Computed values

Calculations on Sr on Hf's site next to W on Hf's site in monoclinic HfO2 in P21/c (charge 0) with r²SCAN yield an atoms-in-molecules (AIM) charge of one oxygen atom 1.3 Å from the defect's center of -1.17 e, an atoms-in-molecules (AIM) charge of one oxygen atom 1.4 Å from the defect's center of -1.11 e, an atoms-in-molecules (AIM) charge of one oxygen atom 2.4 Å from the defect's center of -1.18 e, a mean Bader charge on 2 O atoms at 2.7 Å from the defect centre of -1.30 e, an atoms-in-molecules (AIM) charge of one oxygen atom 2.8 Å from the defect's center of -1.33 e and an atoms-in-molecules (AIM) charge of one oxygen atom 3.1 Å from the defect's center of -1.29 e.
Calculations on Ti-site co-substituted SrTiO3 perovskite (1 In + 1 Nb, 8-f.u. cell) (minimum-energy configuration among those examined, symmetry P1, at zero applied stress) with r2SCAN+rVV10 (remark: not checked against measurements) yield an average bond length at the Sr sites of 2.721 angstrom, a d_min of Sr bonds of 2.488 angstrom, a Sr-site ECoN of 10.5, a maximum displacement d_max of Sr from its ideal site of 0.16 angstrom, an average bond length at the Ti sites of 1.949 angstrom and a d_min of Ti bonds of 1.847 angstrom.
With r²SCAN, we obtain for substitutional Sb on the Hf site in HZO in Pc (net spin moment: 1 μB for charge 0, 0 μB for charge -1) (remark: one charge is never the lowest (negative U); such barriers missed their lab check, and real ones can be far lower) a classical thermal barrier for electron capture from the 1D configuration-coordinate model, starting charge state 0 of 0.36 eV and a nonradiative electron capture barrier in the Marcus approximation, charge state 0 before capture of 0.33 eV.
With optB88-vdW//rev-vdW-DF2, we obtain for the reaction Ni(tmeda)Cl2* → NiCl2* + tmeda* on Ni/Si-terminated NiSi(111) precovered with 2.6 H per nm² (1.54 nm² cell, tmeda: tetramethylethylenediamine) (remark: the same calculation in rev-vdW-DF2 missed its lab check on clean surfaces' barriers; an adsorbed state may be short-lived; the path may rise further; only an estimate, as no saddle converged) an E_TS − E_IS, with the adsorbed reactant as initial state of 0.29 eV.
With r2SCAN with HSE06 band edges, we obtain for substitutional Pb on the Mg site in orthorhombic MgZnO2 in Pmc2_1 (chemically ordered alloy) (remark: a further charge may be stable) a highest stable charge q of 2 e and a lowest stable charge state of 0.00 e.
Calculations on substitutional Hg on the Mg site in cubic magnesium oxide in Fm-3m (net spin moment: 2 μB for charge +2, 1 μB for charge +1) with HSE06 (remark: such values missed their lab check) yield a ΔE_rel at q = +2, initial geometry q = +1 of 0.94 eV, a Huang–Rhys factor in charge state +2, starting from the geometry of charge state +1 of 14, an effective phonon frequency ħΩ for charge state +2 in the +2/+1 configuration coordinate diagram of 57 meV, a ΔE_rel at q = +1, initial geometry q = +2 of 1.06 eV, a Huang–Rhys factor in charge state +1, starting from the geometry of charge state +2 of 15 and an effective phonon frequency ħΩ for charge state +1 in the +2/+1 configuration coordinate diagram of 61 meV.
With r²SCAN, we obtain for hexagonal osmium in P6_3/mmc (sheared along [2-1-10] on (0001), cell otherwise free to relax) (remark: past the first instability in r2SCAN) an E_strain at shear strain γ = 10.5% of 122.5 meV per atom, an E_strain at shear strain γ = 12.2% of 161.2 meV per atom, an E_strain at shear strain γ = 14% of 202.2 meV per atom, an E_strain at shear strain γ = 15.6% of 239.6 meV per atom, an E_strain at shear strain γ = 17.5% of 286.0 meV per atom and an E_strain at shear strain γ = 21% of 363.3 meV per atom.
Calculations on an O atom (bonded to 3 In and 1 Ga; 2.83 Å from the defect) at an O vacancy (charge +2; the missing O was bonded to 2 In, 1 Ga and 1 Zn; nearest metals Ga at 1.6 Å, Zn at 2.1 Å, In at 2.6 Å, In at 2.8 Å and Zn at 3.4 Å) in amorphous indium gallium zinc oxide with an atomic ratio of In:Ga:Zn = 2:1:2 with r²SCAN (remark: such values missed their lab check; a learned potential made the glass) yield a ¹⁷O quadrupolar coupling constant C_Q of -0.94 MHz and a η (EFG) of 0.70.
With r2SCAN+rVV10//rev-vdW-DF2, we obtain for the reaction Ir(MeCp)(chd)* + O* → Ir(chd)* + cyclo[C(CH3)(O)CHCHCHCH]* on Ir(111) precovered with 7.4 O per nm² (1.61 nm² cell, chd: 1,3-cyclohexadiene) (remark: the same calculation in rev-vdW-DF2 missed its lab check on clean surfaces' barriers; an adsorbed state may be short-lived; the path may rise further; only an estimate, as no saddle converged) an activation barrier with respect to the separately adsorbed reactants of 2.26 eV.
With r²SCAN, we obtain for an O atom (bonded to 2 In, 1 Ga and 1 Zn; to 1 In, 1 Ga and 1 Zn without the defect; 2.90 Å from the defect) at interstitial H (charge -1; as H on metal; nearest metals Ga at 1.6 Å, Zn at 1.9 Å, Zn at 3.1 Å, In at 3.2 Å and In at 3.3 Å) in amorphous In-Ga-Zn oxide (In:Ga:Zn = 2:1:3) (remark: not checked against measurements; a learned potential made the glass; usually not the lowest form at this charge; includes a lasting rearrangement of the glass; without the cell's charged background, about 0.2 eV higher per unit of positive charge; with the core hole its sign may differ) an initial-state O 1s binding energy relative to the average for oxygen in the defect-free film of 0.02 eV and a defect-induced initial-state shift in the O 1s binding energy of the same atom of 0.30 eV.
With a collision-limit estimate on ωB97M-V//PBE0-D3(BJ), we obtain for the gas-phase reaction YCl3(py) → YCl3 + pyridine (py: pyridine) (remark: not checked against measurements) an upper-limit estimate of log10(k_∞ / s⁻¹) at T = 200 °C of 0.7.
Calculations on a Cl atom (bonded to 2 Zr of the surface) of reacted SiMeCl3 (split into CH3Cl2Si (on O and Zr) and Cl (on Zr)) on clean monoclinic ZrO2(-111) slab (adsorption density 0.75 nm⁻²) with PBEsol ΔSCF on r2SCAN+rVV10 geometries (remark: its lab check passed, but had no case like this; other products may be lower) yield a Cl 2p3/2 binding energy (referenced to the vacuum level of the adsorbate-free surface, calibrated to one measured line) of 203.41 eV.